First-principles data

Within PBEsol, NaMgTlF4 [#107] is found to have a mean electron effective mass of 0.55 electron masses.

KNaLiAs [#160] was studied in r2SCAN, where its mean electron effective mass equals 0.14 electron masses.

Within PBEsol, Rb2MnF5Br [#107] is found to have a mean electron effective mass of 1.51 electron masses.

Within LDA, LiInF4 [#65] is found to have a mean electron effective mass of 0.56 electron masses.

Pb5CdSe6 [#12] was studied in LDA (remark: doubtful), where its mean electron effective mass equals 0.17 electron masses.

Within OFR2, AgCd2InSe4 [#121] is found to have a mean electron effective mass of 0.05 electron masses.

ScSeF [#63] was studied in r2SCAN, where its mean electron effective mass equals 2.02 electron masses.

Cd2HgZn3Te6 [P3m1] was studied in r2SCAN+SOC, where its mean electron effective mass equals 0.07 electron masses.

Cd3PbSeTe3 [#160] was studied in vdW-DF2, where its mean electron effective mass equals 0.18 electron masses.

Within PBEsol+D3, ordered Cs0.75Rb0.25Au [#221] is found to have a mean electron effective mass of 0.24 electron masses.

ordered PbS0.4Se0.6 [#71] was studied in r2SCAN (remark: doubtful), where its mean electron effective mass equals 0.16 electron masses.

CaAg2SiSeS3 [#1] was studied in r2SCAN, where its mean electron effective mass equals 0.27 electron masses.